According to HSE06 on r2SCAN+rVV10 geometries, polar orthorhombic (Pca21) Hf0.5Zr0.5O2 with Cr on 6.25% of the cation sites and compensating vacancies on 1.56% of the O sites (stress-free, one quasi-random Hf15Zr15Cr2O63 cell, uniform polarization reversal with the polar and spacer layers swapping roles) (remark: not checked against measurements; the band's highest image may be no saddle; may be too low, as this method's own top may lie elsewhere; another path to the same state is lower) has a ferroelectric switching barrier of 33.5 meV per formula unit.
At the r2SCAN level, wurtzite GaN doped with 8.33% La on the cation sites ((0001) film, equibiaxial strain +3%, one SQS realization (Ga44La4N48), lowest unconstrained path found for polarization switching in 48 f.u.) (remark: not checked against measurements) shows a ferroelectric switching barrier of 72.4 meV per formula unit.